PBE predicts that Sn2AgLiTe3 [R3m, #160] has a formation energy of -0.4 eV/atom.
r2SCAN+rVV10 gives BaCuScS3 [Cmcm] a formation energy of -1.9 eV/atom.
r²SCAN gives ThZrCo2Ge4 [Immm] a formation energy of -0.6 eV/atom.
r²SCAN predicts that K2MgTa2O7 [R-3m] has a formation energy of -2.7 eV/atom.
r2SCAN+rVV10 predicts that Ga2SiF6 [Fm-3m, #225] has a formation energy of -2.6 eV/atom.
r²SCAN gives Al3Rh4Mg [Im-3m, #229] a formation energy of -1.1 eV/atom.
r2SCAN+rVV10 gives PdNa2P2 [Cmcm, #63] a formation energy of -0.5 eV/atom.
PBEsol gives Pd2RhScH2 [I-4m2, #119] a formation energy of -0.6 eV/atom.
r²SCAN predicts that InTe2 [P-3m1, #164] has a formation energy of -0.2 eV/atom.
r2SCAN+rVV10 predicts that SnGa4S4 [Pa-3, #205] has a formation energy of -0.7 eV/atom.
r²SCAN gives cubic SnCsBr3 [Pm-3m, #221] a formation energy of -1.4 eV/atom.
r²SCAN predicts that MgAgF5 [P2_1/m, #11] has a formation energy of -2.3 eV/atom.
r²SCAN gives Mo5SiP2 [Fmmm, #69] (no spin) a formation energy of -0.4 eV/atom.
r2SCAN+rVV10 predicts that HgTl2Br4 [P4/mmm, #123] has a formation energy of -0.8 eV/atom.
r²SCAN predicts that CuTiP [P4/nmm, #129] has a formation energy of -0.8 eV/atom.
r2SCAN+rVV10 gives Rb2ZnI4 [P21/m] a formation energy of -1.3 eV/atom.